Computed values

GGA-PBEsol run on Zn₅Se₄Te in R3m (remark: doubtful: it includes the strain energy of another functional's geometry) finished: ΔHf = -0.47 eV per atom
PET-OMat-S+D3(BJ) (machine-learned potential) run on rhombohedral Bi2Se3 in R-3m, sheet, 2 layers finished: energy of cleavage = 0.36 J/m^2
GGA-PBE run on CuZnAl₄ in I422 finished: D(E) averaged from about 0.4 eV below to about 0.4 eV above EF = 0.274 states/eV per atom
r²SCAN+D3(BJ) run on NaCuCl₂ in P3m1 finished: V/N = 22.8 Å³ per atom
GGA-PBEsol run on SnSi₂Ge₃(100) surface in I4̄m2, slab thickness 8.2 Å, H-passivated finished: IP = 4.39 eV
MACE-MPA-0 (machine-learned potential) run on LaNd₃Zr₄O₁₄ in R3̄m finished: ΔHf = -3.59 eV per atom
PET-OMat-S (machine-learned potential) run on ZrTi₄N₅(001) surface in I4/m, 4.3-Å-thick slab finished: specific surface energy = 1.14 J/m^2
r²SCAN run on TiAu₄(110) surface in I4/m, 4.5-Å-thick slab (remark: doubtful: it includes the strain energy of another functional's geometry) finished: specific surface energy = 1.10 J/m^2
GGA-PBE run on Sc₂InN₃ in Immm, neutral Sc vacancy (V_Sc), 30-atom supercell (remark: doubtful: the moment doesn't fit the electron count, so bands are partly filled on this k-mesh) finished: total spin moment per cell = 1.549 μB, highest spin magnetic moment among all atomic sites = 0.182 μB
GGA-PBEsol run on GeSi3 in C2/m, (100) surface, 6.3 Å film, hydrogen-capped finished: IP = 4.80 eV
GGA-PBEsol run on ZrTiN2 in R-3m, Nb substituting for Ti, 1 in 7 finished: cell length a = 3.114 Å, c = 15.22 Å, ⟨dNN⟩ (dopant site, 6-fold coordination) = 2.194 Å, relative change in volume per atom = 0.743 %
revTPSS run on TaWMoN₃ in R3, neutral antisite Ta on the Mo sublattice (Ta_Mo), 24-atom supercell finished: D(E) averaged from about 0.4 eV below to about 0.4 eV above EF = 0.434 states/eV per atom
GGA-PBE run on PtPdGe₂ in Pmn2₁ finished: cell length a = 3.694 Å, b = 5.815 Å, c = 6.235 Å, crystallographic density Dx = 11.08 g/cc, average nearest-neighbor distance ⟨dNN⟩ = 2.514 Å, smallest interatomic separation = 2.507 Å
GGA-PBE run on TiCrAlC in P3̄m1 finished: D(E) averaged from about 0.2 eV below to about 0.2 eV above EF = 0.481 states/eV per atom
r²SCAN run on Ni₃Al₂Sb₂(010) surface in Cm, 3.9-Å-thick slab finished: vacuum work function = 4.58 eV
PET-OMat-S (machine-learned potential) run on La₂Ni₂Pd₂Zn₃Ge₃ in P3̄m1 finished: ΔHf = -0.52 eV per atom
r²SCAN run on sperrylite (platinum diarsenide) finished: longitudinal sound velocity vl (polycrystalline) = 5.193 km s⁻¹, transverse wave speed cT in a polycrystalline solid = 3.065 km s⁻¹, Debye temperature ΘD from the average sound velocity = 385.2 K; vs experiment: Debye temperature = 325 K (approximate)
HSE06@PBE run on wurtzite SiGe in P63mc, (11-20) surface, 5.9 Å film, hydrogen-capped finished: IP = 5.50 eV
GGA-PBEsol run on zinc orthosilicate in I4̄2d, neutral interstitial H atom (Hᵢ), 28-atom supercell finished: max. displacement of host atoms = 0.303 Å
rev-vdW-DF2 run on PbTiTe3 in R3m finished: computed energy gap = 0.00 eV
GFN1-xTB (tight binding) run on GaAl₄As₅ in I4̄ finished: V/N = 22.1 Å³ per atom
r²SCAN run on magnesium metagermanate(100) surface in C2/m, 6.2-Å-thick slab (remark: doubtful: it includes the strain energy of another functional's geometry) finished: specific surface energy = 0.43 J/m^2
HSE06@PBE run on K2ClBr in R-3m, (11-20) surface, 4.5 Å film finished: IP = 6.76 eV
PET-OMat-S (machine-learned potential) run on Nb₄CN₄ in I4/m finished: Debye temperature ΘD from the average sound velocity = 581.4 K